amorphous InGaZnO4 (cooled at 3 K/ps), H atom (neighbours Zn at 1.63 Å (which has 3 O), In at 1.83 Å (4 O); nearest O at 2.63 and 2.63 Å) at interstitial H (charge -1; as H on metal; nearest metals Zn at 1.6 Å, In at 1.8 Å, In at 3.4 Å, In at 3.4 Å and Zn at 3.4 Å)
functional: HSE06 on r2SCAN geometries
remark: such values missed their lab check, which had only other elements; a learned potential made the glass; usually not the lowest form at this charge; includes a lasting rearrangement of the glass
C_Q (e²qQ/h) of ²H: 0.080 MHz
quadrupolar asymmetry parameter η_Q: 0.31

atomic H adsorbed on bare monoclinic ZrO2(-111), coverage 0.75 per nm²
functional: HSE06-D3//r2SCAN+rVV10
remark: not checked against measurements; the program warned about an electronic state; a self-trapped state could be lower; the gap nearly closes, so it's sensitive to the cell and method
adsorption energy (negative if bound): -1.10 eV
E_ad referenced to 0.5 H₂: 1.16 eV

CH₃C(O)CHC(CH₂)O(ads) → CH₂C(O)CHC(CH₂)O(ads) + H(ads) on the Mo(321) surface
functional: RPBE//rev-vdW-DF2
remark: not checked against measurements
energy change of the surface reaction, each species adsorbed on its own: -0.20 eV

BN (F-43m), O on N's site next to a vacancy of N, in its lowest form at each charge
functional: DFT-r2SCAN
remark: not checked against measurements
relaxation volume of the defect with charge 0: -0.8 Å^3
biaxial strain coefficient of the defect formation energy ((001) plane, tensile positive), lowest value over all orientations, charge state 0: -1 meV/%
(dE_f/dε_∥)_max over orientations, (001) biaxial strain, tension positive, q = 0: 92 meV/%
minimum ∂E_form/∂ε over orientations, uniaxial tension along [110] with lateral relaxation, charge state 0: -158 meV/%
rate of change of the formation energy with uniaxial-stress tensile strain along [110], q = 0, highest value over orientations: 158 meV/%